Crystal, Symmetry, Functional, Result
TlInUCl₆, "P3̄1c, no. 163", r²SCAN+U, saturation magnetization 0.073 T
KTl₂MnCl₆, "P1̄, no. 2", r²SCAN+U+rVV10, saturation magnetization 0.17 T
Mn₄Ni₁₅In, "P4/mmm, no. 123", r2SCAN, saturation magnetization 1.18 T; P(EF) -35 %
Ba₄Co₆F₁₉, "C2, no. 5", r²SCAN+U, saturation magnetization 0.028 T